Computed values

La$_{2}$Zn$_{2}$Al$_{4}$SiGe (Amm2) by PET-OMAD-S (machine-learned potential) → bulk modulus K 76 GPa
Zn2Ge2P2SbAs (P1) by DFT (LDA) → effective mass of electrons 0.03 m₀
VNbAs$_{2}$P$_{2}$ (Cm) by SOGGA → enthalpy of formation -0.6 eV/atom
SrSnSO$_{6}$ (P312) by DFT-PBEsol → effective mass of electrons 0.43 m₀
NaNbS3 (R-3) by SevenNet-0+D3(BJ) (machine-learned potential) → elastic stiffness constant C$_{44}$ 7.91 GPa, Poisson's ratio (Voigt–Reuss–Hill average) 0.380, polycrystalline longitudinal sound velocity 3.921 km/s, S-wave velocity of the polycrystalline material 1.725 km/s, elastic-constant Debye temperature T$_{D}$ 206.8 K
Rb$_{3}$Li$_{2}$I$_{5}$ (Immm) by r²SCAN+D3(BJ)-ATM → effective mass of electrons 0.31 m₀
RuAl2 (Fddd), +1.5% uniaxial strain along [010] by MACE-MPA-0 (machine-learned potential) (remark: without LO-TO splitting) → ω$_{max}$(Γ) 375 1/cm
Al$_{2}$Se$_{2}$Te (I4$_{1}$md), under 8 GPa by DFT-r2SCAN → calculated direct band gap 2.521 eV